DFT results

Calculations on diffusion of the Al self-interstitial along the coincidence interface of Al3Sc(111) with Si-terminated 3C-SiC(111) (4:13 coincidence cell, rotation angle 13.9°, SiC strained by 4.1% and 4.1%) with r²SCAN (remark: this method missed its lab check; an idealized interface; metastable, as the host can rebuild around the defect) yield a migration barrier (along [10-1]) of 0.38 eV, a migration barrier (along [-12-1]) of 0.38 eV, a migration barrier in the easiest direction minus the bulk's of 0.31 eV and a migration barrier in the easiest direction minus the bulk's, plus the segregation energy of -0.80 eV.
With optB88-vdW//rev-vdW-DF2, we obtain for the reaction RhH(CO)4(g) → Rh(s) + 7/4 C(s) + 2 CO2(g) + 1/4 CH4(g) (remark: this method missed its lab check, putting depositions too far uphill) an electronic reaction energy of -2.93 eV, a reaction free energy with each gas at 1 bar (200 °C) of -3.12 eV, a reaction free energy with each gas at 1 bar (300 °C) of -3.18 eV and a reaction free energy with each gas at 1 bar (400 °C) of -3.24 eV.
Calculations on a Ga atom (bonded to 4 O; 2.77 Å from the defect) at an O vacancy holding one H (charge +1; as H on metal; the missing O was bonded to 1 In, 2 Ga and 1 Zn; nearest metals Ga at 1.9 Å, Zn at 2.1 Å, In at 2.3 Å, Ga at 2.5 Å and Ga at 2.9 Å) in am-InGaZnO4 with LAK on r²SCAN geometries (remark: such values missed their lab check; a learned potential made the glass) yield a quadrupole coupling C_Q of ⁷¹Ga of 14.5 MHz.
Calculations on the etch step F2(g) → F (on a further Si and a further Si) + F (on its neighbour Si), with the surface's Si-Si parted (the first reaction of F2 near the Si-Si dimer bond of (*Ge)(*Si)(*SiF)SiF; Ge in place of one of the site's Si neighbours) on mono-F-terminated Si(100)-(2×1) (one F bonded to each dimer atom) (in-plane supercell area: 1.18 nm2) with r²SCAN+rVV10 (remark: this method missed its lab check on barriers; another bond may react more easily; no saddle was found; the barrier from the intact adsorbed state is unknown) yield an activation barrier (from the start of the path) of 0.00 eV.
Calculations on the point defect Li_Ca in fluorite CaF2 with r²SCAN yield a distance from the Li atom to its nearest neighbour, F (charge +1) of 1.93 Å, a displacement of the Li atom from the lattice site (charge +1) of 0.54 Å, a distance from the Li atom to its nearest neighbour, F (charge 0) of 2.00 Å, a displacement of the Li atom from the lattice site (charge 0) of 0.47 Å, a distance from the Li atom to its nearest neighbour, F (charge -1) of 2.04 Å and a displacement of the Li atom from the lattice site (charge -1) of 0.60 Å.
Calculations on an O vacancy in amorphous In-Ga oxide (In:Ga = 2:1) (mean over samples, Fermi level at the conduction band minimum, against ½O2) with HSE06 (relaxed in HSE06) (remark: a learned potential made the glass; not checked against measurements) yield a formation energy at the most stable site (charge +2) of 1.40 eV and a formation energy at the most stable site (charge 0) of 2.34 eV.
With B2GP-PLYP-D3(BJ)//ωB97X-D3(BJ), we obtain for the gas-phase dissociative electron attachment e⁻ + HfCl3(OtBu) → HfCl3 + OtBu⁻ (remark: not checked against measurements) a thermochemical threshold energy at 0 K of 3.87 eV.
Calculations on an adlayer of HCOO on Co(0001) (0.85 nm² cell) with RPBE//rev-vdW-DF2 (remark: not checked against measurements) yield a mean formation energy per adsorbate (1.2 per nm², against H2O(g), CH4(g) and H2(g)) of 1.88 eV, a mean formation energy per adsorbate (2.4 per nm², against H2O(g), CH4(g) and H2(g)) of 1.86 eV, a mean formation energy per adsorbate (3.5 per nm², against H2O(g), CH4(g) and H2(g)) of 1.89 eV, a mean formation energy per adsorbate (4.7 per nm², against H2O(g), CH4(g) and H2(g)) of 1.89 eV, a mean formation energy per adsorbate (5.9 per nm², against H2O(g), CH4(g) and H2(g)) of 2.05 eV and a mean formation energy per adsorbate (7.1 per nm², against H2O(g), CH4(g) and H2(g)) of 2.18 eV.
With ωB97M-V/C-PCM//B3LYP-D4, we obtain for the aqueous cleavage of the Si-H bond of Si(OSiH3)3-H (a cluster model of silicon's native oxide) by HF with H3O⁺ (3 further explicit waters, etchant at 1 mol/L, its parts already together, associative path) (remark: this method missed its lab check) a Gibbs energy barrier at 25 °C (largest rise from the reactants or any minimum reached first) of 107.6 kJ/mol and a log10 of the Eyring rate per bond in s⁻¹ (25 °C, 1 mol/L of preassociated etchant) of -6.1.
With r²SCAN+rVV10//rev-vdW-DF2, we obtain for the reaction RhO(MeCp)* → RhO* + (MeCp)* on Rh(211) (remark: the same calculation in rev-vdW-DF2 missed its lab check; the slab's lower magnetic state isn't used) an activation barrier from the adsorbed reactant of 0.79 eV.
With r²SCAN+rVV10//rev-vdW-DF2, we obtain for Al(CH3)2Br* ⟶ Al(CH3)2* + Br* at the Al-terminated (110) facet of γ-phase TiAl (remark: the same calculation in rev-vdW-DF2 missed its lab check; the slab's lower magnetic state isn't used; the top lies below the separated reactants or products) an activation barrier from the adsorbed reactant of 0.12 eV and an energy of the transition state relative to the gas-phase reactant of -1.39 eV.
With transition-state theory on ωB97M-V//r²SCAN+rVV10, we obtain for the reaction O-H* + HfCp2Cl2 → O-Hf(C5H5)Cl2* + CpH (HfCp2Cl2 = dichlorobis(cyclopentadienyl)hafnium) at a full inhibitor layer of (dimethylamino)trimethylsilane (bound by SiMe3(NMe2) + H* → SiC3H9* + C2H7N; 2.8 per nm²), less one molecule per cell, on amorphous SiO2 with 4.1 OH per 100 Å² of surface (10 Pa gas pressure, 1.45 nm² cell) (remark: not checked against measurements; one patch of a glass that a learned potential made; the slab has a lower form; with estimated vibrations) a log10 of the rate constant of the reaction from the adsorbed state in s⁻¹ (250 °C) of -9.3.
Calculations on the reaction [C4H9S]* + MoO2Cl2 → Cl* + [C4H9S]MoO2Cl at a full inhibitor layer of butanethiol (bound by BuSH → C4H9S* + H*; 5.1 per nm²) on clean TiSi2(001) with the C54 structure (10 Pa gas pressure, 1.57 nm² cell) with transition-state theory on optB88-vdW//r²SCAN+rVV10 (remark: not checked against measurements; from a constrained structure, not a true saddle; the slab has a lower form; the true top may be higher; with estimated vibrations) yield a log10 of the net rate per site in s⁻¹, ignoring competing reactions (250 °C) of -5.8, a log10 of the net rate per site in s⁻¹, ignoring competing reactions (400 °C) of -5.0 and a log10 of the net rate per site in s⁻¹, ignoring competing reactions (550 °C) of -4.4.
Calculations on the gas-phase dissociative ionization e⁻ + BF3(NHMe2) → BF3⁺ + HNMe2 + 2 e⁻ with PBE0-D3(BJ)//ωB97X-D3(BJ) (remark: not checked against measurements) yield a thermochemical threshold energy at 0 K of 16.24 eV.
Calculations on butanoic acid adsorbed on bare tungsten(110) (10 Pa gas pressure, 1.13 nm² cell) with transition-state theory on rev-vdW-DF2//r²SCAN+rVV10 (remark: this method missed its lab check on desorption; the adsorbed molecule has a nearly broken bond) yield a log10 of the equilibrium fractional coverage by the intact molecule, ignoring reactions (250 °C) of 0.0.
Calculations on In on Ga's site at the intrinsic stacking fault on (111) in GaSb in F-43m (charge 0) with r²SCAN yield a Bader charge of In (on the site nearest the fault plane) of 0.50 e, a distance from In to its nearest atom (on the site nearest the fault plane) of 2.794 Å, a Bader charge of In (far from the fault) of 0.50 e, a distance from In to its nearest atom (far from the fault) of 2.788 Å and a relaxation volume (far from the fault) of 12.0 Å³.